Simulation summary

Task: estimate the r2SCAN result for the coincidence interface of tetragonal MoSi2(110) with bcc Ta(110) (3:7 surface unit cells, twist angle 24.7°, in-plane strain in Ta of 1.4% and -3.1%) (remark: this method missed its lab check; an idealized interface).
Answer: work of adhesion of the interface 4.39 J/m2